Calculations on an O dangling bond (backed by three Hf) near the interface of amorphous HfO2 on monolayer WS2 (1.5 Å into the amorphous HfO2 from interface 2) with HSE06+D3(BJ) (remark: one site in one model; a metastable level; the defect moves or rebonds away from this site; this method missed its lab check) yield a defect level (+1/0) above the valence band edge of monolayer WS2 of 0.37 eV, a transition level below conduction band of monolayer WS2 (+1/0) of 1.69 eV, an E(+1/0) − E_V, with E_V of amorphous HfO2 of 1.71 eV and a (+1/0) charge transition level below the CBM of amorphous HfO2 of 3.84 eV.